Calculated properties

| Compound | Symmetry | Method | Minimum optical phonon frequency ω_min at the Γ point (imaginary modes negative) [1/cm] |
|---|---|---|---|
| NiAu2Zn3 | P4/mmm | DFT-HSE06 | 53.47 |